DFT results

1. AlSiS3 (P-31m, #162): LDA harmonic mean of the directional hole effective masses 0.493 m₀
2. aluminium monoxycarbide (I-42d, #122), (110) facet, 9.4 Å thick film: HSE06 mean distance to the closest neighbouring atom 1.865 Å, slab thickness between the outermost nuclei 8.160 Å, minimum atomic pair distance r_min 1.766 Å